[TASK] H_i close to the Si(001)–Si4O5N2 boundary, d = 0.9 Å into Si from interface 1, N-bonded (1) for q = +1, Si-bonded (1) for q = -1 (remark: one site in one model; a metastable level in HSE06; a lower state of another sort isn't counted; the same calculation in HSE06 missed its lab check): 0/-1 trap level above the silicon valence band edge = 0.15 eV
[DFT-r2SCAN] missing Si atom near the interface of SiO2 with Si(001) (model 3), 3.4 Å deep in Si, measured from interface 1 (remark: one site in one model; one charge is only metastable; includes a wider rearrangement of the stack; the same calculation in HSE06 missed its lab check): -1/-2 trap level above the silicon valence band edge = 1.03 eV
[DFT-r2SCAN] H_i close to the Si(001)–HfO2 boundary, 0.3 Å into the Si from interface 1, the upper (001) face of Si against HfO2, bonded to 1 O at charge +1, bonded to 2 Hf at charge -1 (remark: one site in one model; one charge is only metastable; a lower state of another sort isn't counted; its depth differs with its charge; the same calculation in HSE06 missed its lab check): +1/0 trap level above the silicon valence band edge = 2.61 eV, 0/-1 trap level above the silicon valence band edge = -0.42 eV
[TASK] HfO2/SiO2 bilayer on Si(110), Si dangling bond (backed by three Si, a centre of the Pb family) near the interface, depth 0.9 Å in the Si, lower (110) face against SiO2, interface 4 (remark: one site in one model; one charge is only metastable; the same calculation in HSE06 failed its lab check): +1/0 trap level above the silicon valence band edge = -0.14 eV